DFT results

| crystal | case | theory | remark | energy of the highest filled state with respect to the polar Pca2_1 film's, with the anions as the alignment reference [eV] | CBM relative to the polar Pca21 film's CBM, anion-aligned [eV] |
|---|---|---|---|---|---|
| vacancy-compensated Ga-doped Hf0.5Zr0.5O2 (monoclinic, P21/c) with 12.5% Ga on cation sites and 3.12% vacancies on O sites | clamped to the polar phase's (001) plane at +2% biaxial strain, in its own lowest orientation, one quasi-random Hf14Zr14Ga4O62 cell | HSE06 on r²SCAN+rVV10 geometries | not checked against measurements; the polar phase is strongly distorted | 0.03 | -0.03 |
| t-HfO2:In (P42/nmc) with 6.25% In on the cation sublattice and 1.56% charge-compensating V_O on the O sublattice | clamped to the polar phase's (001) plane at -2% biaxial strain, in its own lowest orientation, one quasi-random Hf30In2O63 cell | HSE06 on r²SCAN+rVV10 geometries | not checked against measurements; the tetragonal cell is distorted, and is tetragonal only on average | -0.02 | 0.16 |
| monoclinic (P21/c) HfO2 with N on 3.12% of the anion sites and compensating vacancies on 1.56% of the O sites | clamped to the polar phase's (111) plane at 0% biaxial strain, in its own lowest orientation, Hf32O61N2 cell | HSE06 on r²SCAN+rVV10 geometries | not checked against measurements; the monoclinic phase is strongly distorted | 0.09 | 0.16 |
| vacancy-compensated La-doped HfO2 (monoclinic, P21/c) with 6.25% La on cation sites and 1.56% vacancies on O sites | clamped to the polar phase's (001) plane at -3% biaxial strain, in its own lowest orientation, one quasi-random Hf30La2O63 cell | HSE06 on r²SCAN+rVV10 geometries | not checked against measurements | -0.04 | -0.09 |